Calculated properties

PBEsol ΔSCF on r2SCAN+rVV10 geometries gives a surface Al atom (bonded to 5 O; 2.4 Å below the adsorbate-free surface's top heavy atom; one of 2 alike) beside intact adsorbed pyridine on clean amorphous Al$_2$O$_3$ surface (surface concentration Γ = 0.90 nm⁻²) (remark: one small patch, and a learned potential made the glass; its calibration, in a metal, may not carry over; a bond of the surface opens) a core-level Al 2p3/2 binding energy (from the vacuum level of the adsorbate-free surface, calibrated to one measured line) of 79.90 eV.
RPBE ΔSCF on r2SCAN+rVV10 geometries predicts that a surface Al atom (bonded to 7 Al, and to 2 O of the adsorbate; 0.2 Å above the adsorbate-free surface's top heavy atom) beside reacted RuO4 (split into O3Ru (on Al) and O (on Al)) on adsorbate-free Al (111) facet (surface concentration Γ = 0.91 nm⁻²) (remark: its lab check passed, but had no case like this; other products may be lower) has a core-level Al 2p3/2 binding energy (from the Fermi level, calibrated to one measured line) of 73.48 eV and a core-level Al 2p3/2 binding-energy shift (relative to the substrate's own line) of 0.84 eV.